First-principles data

crystal; system; functional; remark; shortest adsorbate-to-substrate N–Mo bond distance [Å]; max. C-N bond length (adsorbate) [Å]; d(N–N) in the adsorbate [Å]
(CH3)2NNH2 adsorbed on Mo(110) precovered with 4.5 N(CH3)2 per nm²; 1.12 nm² cell; rev-vdW-DF2; the layer rearranges into a higher form than its reference, and a lower one may exist; 2.37; 1.46; 1.45